[LDA] B20 RuSi, Ga(Si) center, substitution level 1/16: calculated energy separation between the highest filled and lowest empty states = 0.000 eV
[r²SCAN] Al3Ta3N8 (Pm), V(N)^0 center (site 8 of 8), 42-atom supercell: calculated energy separation between the highest filled and lowest empty states = 0.160 eV